monoclinic CrI₆Mg₂ in No. 12 by r2SCAN+U+rVV10 => hole mass along the a-axis 0.94 mₑ, mh* (∥ b) 4.3 mₑ
monoclinic F₈Pu₂Ti in No. 12 by r2SCAN+U => hole mass along the a-axis 9.7 mₑ, mh* (∥ b) 50 mₑ
orthorhombic AlP₃Si in No. 62 by r2SCAN meta-GGA => hole effective mass along c 0.32 mₑ, hole mass along the a-axis 0.33 mₑ, mh* (∥ b) 4.5 mₑ
orthorhombic MnO₂Zn in No. 33 by r2SCAN+U => mh* (∥ b) 1.2 mₑ, hole effective mass along c 7.4 mₑ
YAgS2 in I41md by r2SCAN meta-GGA => basal-plane hole effective mass 0.42 mₑ, hole effective mass along c 5.0 mₑ
monoclinic C₁₂H₂₀CoN₆O₈S₂ in No. 12 by r2SCAN+rVV10 => hole mass along the a-axis 13 mₑ, mh* (∥ b) 21 mₑ
triclinic C₆H₉ClN₂ in No. 2 by r2SCAN+rVV10 => hole effective mass at 4° from [101̄] 1.5 mₑ, hole effective mass at 15° from [11̄1] 4.1 mₑ, hole effective mass at 23° from [110] 4.5 mₑ
rhombohedral KLi₆O₆U in No. 166 by r2SCAN+U => hole effective mass along c 47 mₑ
tetragonal Br₄K₂Te in No. 139 by r2SCAN+rVV10 => basal-plane hole effective mass 4.8 mₑ, hole effective mass along c 4.1 mₑ
monoclinic Se₄TeTi in No. 10 by r2SCAN+rVV10 => mh* (4° from c) 0.10 mₑ, mh* (∥ b) 0.28 mₑ, mh* (4° from a*) 0.71 mₑ
DyCrO3 in Pnma by r2SCAN+U => hole mass along the a-axis 3.3 mₑ, hole effective mass along c 3.9 mₑ, mh* (∥ b) 4.2 mₑ
monoclinic Ca₂S₄Si in No. 4 by r2SCAN meta-GGA => mh* (∥ b) 0.85 mₑ, [101] hole mass 3.1 mₑ, hole effective mass at 10° from [101̄] 5.2 mₑ
triclinic C₁₅H₁₇N₅O in No. 2 by r2SCAN+rVV10 => effective mass of holes at 11° to the ac-plane normal 6.1 mₑ, mh* (6° from a) 13 mₑ, hole eff. mass (13° from ab-plane normal) 30 mₑ
hexagonal Br₄H₂TmY in No. 187 by r2SCAN+rVV10 => basal-plane hole effective mass 1.8 mₑ, hole effective mass along c 0.99 mₑ
trigonal AgCdNaSe₂ in No. 156 by r2SCAN+rVV10 => basal-plane hole effective mass 0.57 mₑ, hole effective mass along c 8.8 mₑ
monoclinic CaGeO₅V in No. 15 by r2SCAN+U => mh* (3° from a*) 3.2 mₑ, mh* (∥ b) 12 mₑ, mh* (3° from c) 15 mₑ
orthorhombic CaLiN in No. 62 by r2SCAN meta-GGA => mh* (∥ b) 1.3 mₑ, hole mass along the a-axis 4.3 mₑ, hole effective mass along c 10 mₑ
monoclinic Na₂Ni₂O₆Pt in No. 12 by r2SCAN+U => mh* (15° from a) 3.1 mₑ, mh* (∥ b) 6.7 mₑ, hole eff. mass (15° from ab-plane normal) 8.0 mₑ
CuMgO2 in P21/m by r2SCAN meta-GGA => [101] hole mass 3.3 mₑ, mh* (∥ b) 4.8 mₑ
Bi2ZnCoO6 in R3 by r2SCAN+U => basal-plane hole effective mass 8.1 mₑ, hole effective mass along c 6.6 mₑ
monoclinic Ga₂I₄KNa in No. 10 by r2SCAN+rVV10 => mh* (9° from a*) 1.1 mₑ, mh* (∥ b) 2.9 mₑ, mh* (9° from c) 3.2 mₑ
monoclinic C₂Fe₂O₇ in No. 15 by r2SCAN+U+rVV10 => mh* (3° from c) 3.0 mₑ, mh* (∥ b) 13 mₑ, mh* (3° from a*) 26 mₑ
trigonal Br₃I₄Ta₃Te in No. 156 by r2SCAN+rVV10 => basal-plane hole effective mass 7.8 mₑ, hole effective mass along c 6.2 mₑ
monoclinic HfLi₂O₄Rb₂ in No. 12 by r2SCAN meta-GGA => mh* normal to the bc plane 1.9 mₑ, mh* (∥ b) 3.8 mₑ, hole effective mass along c 5.5 mₑ